Simulation summary

[r2SCAN+rVV10 with HSE06 band edges] M-NdNbO₄(010)/cubic Si(110) interface, lattice match 3 (remark: 4f levels left out): VBO (NdNbO₄ relative to Si) = -3.92 eV, CBO (NdNbO₄ relative to Si) = 0.150 eV